DFT results

WC predicts that yttrium bismuth molybdenum nitride (YBi3Mo4N12) (space group C2) (remark: doubtful: it includes the strain energy of another functional's geometry) has a mixing energy relative to YMoN3 and BiMoN3 in the C2/c structure of -5.205 meV/atom.
WC predicts that yttrium bismuth molybdenum nitride (Y3BiMo4N12) (space group C2) (remark: doubtful: it includes the strain energy of another functional's geometry) has a mixing energy relative to YMoN3 and BiMoN3 in the C2/c structure of 7.495 meV/atom.
WC predicts that yttrium bismuth molybdenum nitride (YBiMo2N6) (space group C2/c) (remark: doubtful: it includes the strain energy of another functional's geometry) has a mixing energy relative to YMoN3 and BiMoN3 in the C2/c structure of -10.47 meV/atom.